First-principles data

Ba2HfZrO6 (barium hafnium zirconium oxide) (Fm-3m) by DD-r²SCANH with spin-orbit coupling → computed energy band gap 5.80 eV